Compound	Symmetry	Functional	Remark	Magnetization M [μ_B/atom]
hexagonal antiperovskite Ba3BiN	-	r2SCAN+rVV10	-	0.00
SrTa3O4	P21/m	r2SCAN	-	0.00
Ti15MnC15H	R-3m	r2SCAN	-	0.09
Mn2O(SO4)	I41/amd	r2SCAN+U	-	0.00
Hf2GaSb3	P-4m2	r2SCAN	-	0.00
AgInAsO5	P-1	r2SCAN+rVV10	-	0.00
MnTh2N4	I4/mmm	r2SCAN	-	0.00
pyrochlore Mn2In2O7	-	r2SCAN	-	0.55
Li2MgHfO4	I-4m2	r2SCAN	-	0.00
Ni2CuC2	P-3m1	r2SCAN+rVV10	the magnetic order is undecided	0.28
HfSe	P63/mmc	r2SCAN+rVV10	-	0.00
TiTa2AgZnSn2Ge	P4mm	r2SCAN	-	0.00